Simulation summary

Q: What does HSE06 hybrid DFT give for Ga-site Ru (Ru_Ga) in zinc-blende gallium arsenide (space group F4̄3m, #216)?
A: The nearest-neighbour Ru–As distance, charge state +1 is 2.37 Å, the off-centre displacement of the Ru atom at charge +1 is 0.08 Å, the nearest-neighbour Ru–As distance, charge state 0 is 2.37 Å, the off-centre displacement of the Ru atom at charge 0 is 0.06 Å, the nearest-neighbour Ru–As distance, charge state -1 is 2.35 Å and the off-centre displacement of the Ru atom at charge -1 is 0.26 Å.

Q: What does r2SCAN meta-GGA give for Al-site Ru (Ru_Al) in zinc-blende aluminum arsenide?
A: The nearest-neighbour Ru–As distance, charge state +1 is 2.40 Å, the off-centre displacement of the Ru atom at charge +1 is 0.06 Å, the nearest-neighbour Ru–As distance, charge state 0 is 2.41 Å and the off-centre displacement of the Ru atom at charge 0 is 0.06 Å.